DFT results

Q: What does r2SCAN-D4//ωB97X-D3(BJ) give for dissociative electron capture by ReO₂(NH₂) in the gas phase giving ReO₂ + NH₂⁻ (remark: not checked against measurements)?
A: The thermochemical threshold energy at 0 K is 4.05 eV.

Q: What does CCSD(T)//ωB97X-D3(BJ) give for the gas-phase dissociative ionization e⁻ + HfFCl → HfF⁺ + Cl + 2 e⁻ (remark: not checked against measurements; spin-contaminated)?
A: The thermochemical threshold energy at 0 K is 12.19 eV.

Task: estimate the PBE0-D3(BJ)//ωB97X-D3(BJ) result for the gas-phase dissociative ionization e⁻ + CuCl(PF3) → Cu(PF3)⁺ + Cl + 2 e⁻ (remark: not checked against measurements).
Answer: thermochemical threshold energy at 0 K 11.40 eV

Task: estimate the B2GP-PLYP-D3(BJ)//ωB97X-D3(BJ) result for electron-impact ion-pair formation from gas-phase SnCl₃(NSi₂H₆) yielding SnCl₃⁻ and rearranged NSi₂H₆⁺ (remark: not checked against measurements).
Answer: thermochemical threshold energy at 0 K 5.01 eV

Task: estimate the PBE0-D3(BJ)//ωB97X-D3(BJ) result for the gas-phase DEA reaction CF₂ClI + e⁻ → CFClI⁻ + F (remark: not checked against measurements).
Answer: thermochemical threshold energy at 0 K 2.51 eV

Task: estimate the B2GP-PLYP-D3(BJ)//ωB97X-D3(BJ) result for the ionizing collision of an electron with a free HCOF molecule producing CHF + O⁺ + 2e (remark: not checked against measurements).
Answer: thermochemical threshold energy at 0 K 21.65 eV

Q: What does B2GP-PLYP-D3(BJ)//ωB97X-D3(BJ) give for the gas-phase dipolar dissociation e⁻ + W(CO)₅(N₂) → W(CO)₅⁻ + N₂⁺ + e⁻ (remark: not checked against measurements)?
A: The thermochemical threshold energy at 0 K is 14.53 eV.

Q: What does PBE0-D3(BJ)//ωB97X-D3(BJ) give for the gas-phase dissociative ionization e⁻ + Mg(NEtMe)(OH) → Mg(OH)⁺ + NEtMe + 2 e⁻ (remark: not checked against measurements)?
A: The thermochemical threshold energy at 0 K is 10.25 eV.

Q: What does r2SCAN-D4//ωB97X-D3(BJ) give for the process e⁻ + AlCl₂(NH₂) → AlCl₂⁻ + NH₂ (DEA, gas phase) (remark: not checked against measurements)?
A: The thermochemical threshold energy at 0 K is 2.24 eV.

Q: What does CCSD(T)//ωB97X-D3(BJ) give for the gas-phase ion-pair formation e⁻ + Ru(CO)(CNMe) → Ru(CNMe)⁻ + CO⁺ + e⁻ (CNMe: methyl isocyanide) (remark: not checked against measurements; some of this molecule's thresholds have a large triples correction; a ground state's spin is unsure; spin-contaminated)?
A: The thermochemical threshold energy at 0 K is 14.97 eV.

Q: What does ωB97M-V//ωB97X-D3(BJ) give for the gas-phase ion-pair formation e⁻ + InH3(NHMe2) → InH2(NHMe2)⁺ + H⁻ + e⁻ (remark: not checked against measurements)?
A: The thermochemical threshold energy at 0 K is 7.88 eV.

Q: What does PBE0-D3(BJ)//ωB97X-D3(BJ) give for e + Bi(NH₂)₃ → NH₂ + Bi(NH₂)₂+ + 2e (dissociative ionization, gas phase) (remark: not checked against measurements)?
A: The thermochemical threshold energy at 0 K is 9.00 eV.

Q: What does r2SCAN-D4//ωB97X-D3(BJ) give for the process e⁻ + P(OH) → P⁻ + OH (DEA, gas phase) (remark: not checked against measurements)?
A: The thermochemical threshold energy at 0 K is 3.00 eV.

Q: What does B2GP-PLYP-D3(BJ)//ωB97X-D3(BJ) give for the gas-phase dissociative electron attachment e⁻ + ZrCl2(NEtMe) → ZrCl2⁻ + NEtMe (remark: not checked against measurements)?
A: The thermochemical threshold energy at 0 K is 2.75 eV.

Q: What does PBE0-D3(BJ)//ωB97X-D3(BJ) give for the reaction Re(O)H(g) + e⁻ → ReH⁺(g) + O(g) + 2e⁻ (remark: not checked against measurements; includes a large, rough spin-orbit shift; a ground state's spin is unsure)?
A: The thermochemical threshold energy at 0 K is 13.59 eV.

Task: estimate the CCSD(T)//ωB97X-D3(BJ) result for ion-pair production in the gas phase (e + SiH₂F → SiH₂⁺ + F⁻ + e) (remark: not checked against measurements).
Answer: thermochemical threshold energy at 0 K 11.13 eV

Q: What does CCSD(T)//ωB97X-D3(BJ) give for the gas-phase dissociative ionization e⁻ + Si(OMe)(OEt) → Si(OEt)⁺ + OCH3 + 2 e⁻ (remark: not checked against measurements)?
A: The thermochemical threshold energy at 0 K is 10.90 eV.

Task: estimate the B2GP-PLYP-D3(BJ)//ωB97X-D3(BJ) result for ion-pair production in the gas phase (e + SiClBr₂ → SiClBr⁺ + Br⁻ + e) (remark: not checked against measurements).
Answer: thermochemical threshold energy at 0 K 8.26 eV

Q: What does ωB97M-V//ωB97X-D3(BJ) give for the gas-phase dissociative ionization e⁻ + AlCl(NMe2) → AlCl⁺ + NMe2 + 2 e⁻ (remark: not checked against measurements)?
A: The thermochemical threshold energy at 0 K is 10.98 eV.

Q: What does B2GP-PLYP-D3(BJ)//ωB97X-D3(BJ) give for the gas-phase dissociative ionization e⁻ + CF3CH2OH → OCH2CF3 + H⁺ + 2 e⁻ (parent molecule: 2,2,2-trifluoroethanol) (remark: this method's mean absolute error is over its lab check's limit)?
A: The thermochemical threshold energy at 0 K is 18.02 eV.

Task: estimate the B2GP-PLYP-D3(BJ)//ωB97X-D3(BJ) result for ion-pair production in the gas phase (e + GeBr₃ → GeBr₂⁺ + Br⁻ + e) (remark: not checked against measurements).
Answer: thermochemical threshold energy at 0 K 7.84 eV

Q: What does ωB97M-V//ωB97X-D3(BJ) give for the IrH(PF₃)⁺ + PF₃⁻ channel in the electron-impact ion-pair dissociation of gas-phase IrH(PF₃)₂ (remark: not checked against measurements)?
A: The thermochemical threshold energy at 0 K is 10.14 eV.

Task: estimate the CCSD(T)//ωB97X-D3(BJ) result for the ionizing collision of an electron with a free CHCl₃ molecule producing CCl₃ + H⁺ + 2e.
Answer: thermochemical threshold energy at 0 K 17.57 eV

Q: What does ωB97M-V//ωB97X-D3(BJ) give for the gas-phase DEA reaction VCl₂ + e⁻ → VCl⁻ + Cl (remark: not checked against measurements)?
A: The thermochemical threshold energy at 0 K is 3.57 eV.